{"compound": "Mn13Cu11O32", "space_group": "C2/m, no. 12", "method": "Boltzmann equation in r²SCAN+U", "remark": "without scattering by electrons or spins", "κl,avg at T = 300 K and grain size d = 50 nm from r²SCAN+U [W/mK]": 3.0}